Calculated properties

HSE06 hybrid DFT predicts that Ag1 F4 Mg1 [P21/c] has a calculated min. direct gap of 2.84 eV.